Cs2Cd2Cl3Br3 in P-6m2 / PET-OMAD-S (machine-learned potential) / elastic stiffness constant C11: 25.66 GPa / elastic stiffness constant C12: 8.90 GPa / elastic stiffness constant C13: 5.92 GPa / elastic stiffness constant C33: 32.80 GPa / elastic stiffness constant C44: -1.12 GPa
CoPt3Cu2 in P3m1 / EAM (force field) / V/N: 13.1 Å3/atom
Nb2N2O in I4/mmm, at 4.5 GPa / PBEsol / cell length a: 3.969 Å / c-axis lattice parameter: 9.766 Å / density ρ: 4.962 g/cm³ / mean NN distance: 1.955 Å / average distance from the Nb site to its 5 nearest neighbors: 2.026 Å
ordered Ge0.1Si0.9 in R3m / PET-OMAD-S (machine-learned potential) / G_VRH: 49.44 GPa / E_Hill: 124.4 GPa / elastic stiffness constant C11: 159.1 GPa / elastic stiffness constant C12: 53.47 GPa / elastic stiffness constant C13: 44.56 GPa / elastic stiffness constant C33: 167.3 GPa